Task: estimate the hybrid DFT (HSE06) result for β-Si₃N₄.
Answer: total magnetic moment per atom 0.00 Bohr magnetons per atom

Q: What does DFT (r2SCAN) give for orthorhombic Sc₂Pt in Pnma, No. 62?
A: The total magnetic moment per atom is 0.00 Bohr magnetons per atom.

Task: estimate the DFT (r2SCAN) result for MnGaSi in P4/nmm.
Answer: total magnetic moment per atom 0.75 Bohr magnetons per atom

Task: estimate the r2SCAN+rVV10 result for rhombohedral CdAl₄As₄S in R3m, No. 160.
Answer: total magnetic moment per atom 0.00 Bohr magnetons per atom

Q: What does DFT (PBEsol) give for CuAuSn in I4/mmm?
A: The total magnetic moment per atom is 0.00 Bohr magnetons per atom.

Task: estimate the DFT (r2SCAN) result for Ba2Sc2O5 in Pbam.
Answer: total magnetic moment per atom 0.00 Bohr magnetons per atom

Task: estimate the DFT (r2SCAN) result for Ni3ZnB2 in C2/m.
Answer: total magnetic moment per atom 0.00 Bohr magnetons per atom

Task: estimate the DFT (r2SCAN) result for Mg8V5O16 in P1.
Answer: total magnetic moment per atom 0.03 Bohr magnetons per atom

Q: What does DFT (r2SCAN) give for NiRh6Ga5 in Immm?
A: The total magnetic moment per atom is 0.00 Bohr magnetons per atom.

Q: What does DFT (r2SCAN) give for C36 HfZn2 in P63/mmc?
A: The total magnetic moment per atom is 0.34 Bohr magnetons per atom.

Task: estimate the rev-vdW-DF2 result for trigonal Sb₃Te₂S in P3̄m1, No. 164.
Answer: total magnetic moment per atom 0.00 Bohr magnetons per atom

Q: What does DFT (r2SCAN) give for rhombohedral YTcI in R3̄m, No. 166?
A: The total magnetic moment per atom is 0.00 Bohr magnetons per atom.